Calculated properties

Q: What does HSE06+TS (on r²SCAN+rVV10's structures) give for Sb2TeSe2 [C2/m] (scheme: MBD-FI, parts: chains)?
A: The inter-chain binding energy per unit length in HSE06 with the TS-vdW correction is 379 meV/Å.